Calculated properties

Crystal & Space group & Method & Result & measured \\
\hline
CaMnF6 & R-3 & r²SCAN+U & shear modulus 17.7 GPa; E-modulus 38.4 GPa; Poisson's ratio σ 0.09; ρ 3.13 g/cm³; bulk modulus of elasticity 12.6 GPa; universal elastic anisotropy index 7.2 & density 3.07 g/cm³ (LiSbF6 type, powder, X-ray density) \\
La-Au-Zn compound La$_3$Au$_2$Zn$_9$ & Immm & r2SCAN & real part of the dielectric constant at a wavelength of 633 nm -9.8; imaginary permittivity ε″ at 633 nm 21 & - \\